zinc-blende GaAs, Sn_{Ga}–Zn_{Ga} complex, charge 0, atom: Sn with 4 As at 2.58 to 2.61 Å, part of the defect / HSE06 ΔSCF on r2SCAN geometries (remark: such values missed their lab check, which had only other elements; one k-point can split like atoms by about 0.3 eV) / Sn 3d core-level shift with respect to Sn_Ga in the +1 charge state: -0.28 eV